Crystal & Space group & observed & Functional & ΔEf [eV per atom] \\
\hline
RuNi₆Al & P4/mmm, no. 123 & - & PBE & -0.16 \\
CTiO4 & Pmn21 & - & PBE & -1.47 \\
CuBiTe₂ & R3m, no. 160 & CuBiTe2 (phase not stated): formation enthalpy = -61.3 kJ/mol (298 K, EMF) & PET-OMat-S (machine-learned potential) & 0.00 \\
CoNiTi2O6 & R3 & - & PBEsol & -2.15 \\